crystal; case; functional; R(Se-In) in the transition-state geometry, new bond [Å]; R(H-As) in the transition-state geometry, new bond [Å]; TS bond length of the Se–H bond that is cleaved [Å]; lower bound on the TS imaginary frequency [cm^-1]
clean InAs(110) surface; "reaction H2Se(g) → SeH* + H* (dissociative adsorption; SeH goes to the In atom and H to the As atom) at two bonded surface atoms (bare In and bare As), cell cross-section 1.57 nm² parallel to the surface"; r2SCAN+rVV10; 2.72; 1.72; 1.95; 648